With transition-state theory on HSE06-D3(BJ)//r2SCAN+rVV10, we obtain for 3-hexyne adsorbed on Cu$_{2}$O(100) with 5.6×10¹⁴ cm⁻² bridging OH (copper native oxide model) (A = 1.43 nm², P = 10 Pa) (remark: not checked against measurements) a log10 of the equilibrium fractional coverage by the intact molecule, ignoring reactions (250 °C) of -5.3.

Calculations on Be on B's site in BN (F-43m) (in its lowest form at each charge) with DFT-r2SCAN (remark: not checked against measurements) yield a relaxation volume (charge -1, Fermi level at the valence band top) of 2.7 Å³, a relaxation volume (charge -1, Fermi level at the conduction band bottom) of 2.2 Å³, a slope of the formation energy with tensile biaxial strain in the (001) plane (charge -1, Fermi level at the valence band top) of -104 meV/% and a slope of the formation energy with tensile strain under uniaxial stress along [110] (charge -1, Fermi level at the valence band top) of -52 meV/%.